{"compound": "silicon interstitial in the subsurface region of θ-CuAl2(001) (Al-terminated)", "system": "1.4 Si atoms/nm², lowest-energy site 2.15–4.3 Å below the surface", "method": "rev-vdW-DF2", "remark": "a whole plane shifted sideways, so it may depend on the slab's size; metastable, as a structure with a displaced host atom lies lower", "vibrational wavenumber of Si in the frozen host (lowest of its three modes) [cm⁻¹]": 199, "Si local vibrational mode (LVM) frequency, middle of three, host frozen [cm⁻¹]": 289, "vibrational wavenumber of Si in the frozen host (highest of its three modes) [cm⁻¹]": 306}